We ran r²SCAN0 on Rb$_{2}$KBa$_{2}$W$_{2}$O$_{12}$As (P$\bar{1}$, No. 2) (remark: without LO-TO splitting) and found that its maximum zone-center phonon frequency (no LO-TO splitting) is 989 cm^-1.

We ran r²SCAN on InSb$_{2}$Se$_{4}$I (C2/m, No. 12) (remark: without LO-TO splitting) and found that its maximum zone-center phonon frequency (no LO-TO splitting) is 200 cm^-1.